DFT results

crystal, case, method, remark, result
interstitial oxygen near the interface between amorphous HfO₂ and the underlying amorphous Al₂O₃, "distance to interface 1 = 4.9 Å, in a-Al₂O₃, local coordination 2 Al + 1 O at q = 0, 3 Al at q = -2", TASK, one site in one model; the defect moves or rebonds away from this site; not converged with the cell's size; its depth differs with its charge; the same calculation in HSE06 missed its lab check, defect level (0/-2) above EV of a-HfO₂ 1.37 eV
O vacancy with added H and F near the interface of amorphous HfO₂ on amorphous SiO₂, "z = 1.2 Å into amorphous HfO₂, with z = 0 at interface 1", HISS, one site in one model; a metastable level in HSE06; the same calculation in HSE06 missed its lab check, defect level (+2/+1) above EV of a-HfO₂ 5.19 eV; defect level (+1/0) above EV of a-HfO₂ 2.54 eV